Simulation summary

rev-vdW-DF2 run on CH3C(C)O + O → CH2C(C)O + OH reaction with all species adsorbed on Mo(110) (remark: this method missed its lab check) finished: E_act vs. separately adsorbed reactants = 1.49 eV
RPBE//rev-vdW-DF2 run on CHCHCCHCHO + O → CCHCCHCHO + OH reaction with all species adsorbed on Ru(0001) finished: E_act vs. separately adsorbed reactants = 1.48 eV